Simulation summary

Task: estimate the r²SCAN result for BaSi4O9 (P-6c2).
Answer: first-order pressure coefficient of the electronic gap 41.1 meV/GPa, calculated bandgap volume deformation potential αV -6.02 eV, calculated dE_g^dir/d ln V -6.33 eV and bulk modulus B 146 GPa

Task: estimate the r²SCAN result for BaCu2O3 (#65).
Answer: first-order pressure coefficient of the electronic gap 3.5 meV/GPa, calculated bandgap volume deformation potential αV -0.30 eV, calculated dE_g^dir/d ln V -0.41 eV, relative change in magnetic moment per unit volumetric strain, (dM/M)/(dV/V) 0.07 and bulk modulus B 85.2 GPa